{"compound": "trigonal LaCrTeO6", "space_group": "P-31m", "method": "SCAN", "remark": "doubtful: it includes the strain energy of another functional's geometry", "relative energy E_rel (reference: P-31c ordering) [meV/atom]": 279.8}